* SiH3Cl adsorbed on bare monoclinic HfO2(-111), coverage 0.76 per nm², reacted: split into SiH3 (on O) and Cl (on Hf), 1 Si-Cl bond opened: ωB97M-V//r2SCAN+rVV10 (remark: not checked against measurements; other products may be lower) reactive chemisorption energy, gas-phase reference (negative = exothermic) -2.53 eV
* H2O2 at the mono-H-terminated Si(110) surface, one H per topmost Si, coverage 0.80 per nm², reacted: split into 2 × OH (on Si), 1 O-O bond opened: RPBE-D3//r2SCAN+rVV10 (remark: not checked against measurements; other products may be lower) reactive chemisorption energy, gas-phase reference (negative = exothermic) -3.88 eV
* O3 adsorbed on GaN(0001), with three Cl for every four top Ga atoms, coverage 0.95 per nm², reacted: 2 of its O on 1 Ga, Cl came loose from the slab, and in the surface 4 Ga-Cl bonds opened and 2 Ga-Cl bonds formed: HSE06-D3//r2SCAN+rVV10 (remark: not checked against measurements; the slab has an unscreened polarization field; other products may be lower) reactive chemisorption energy, gas-phase reference (negative = exothermic) -0.08 eV
* bare 4H-SiC(11-20) with adsorbed BCl3, coverage 0.93 per nm², reacted: split into BCl2 (on C and Si) and Cl (on Si), 1 B-Cl bond opened: rev-vdW-DF2//r2SCAN+rVV10 (remark: the same calculation in r2SCAN+rVV10 missed its lab check; other products may be lower) reactive chemisorption energy, gas-phase reference (negative = exothermic) -3.21 eV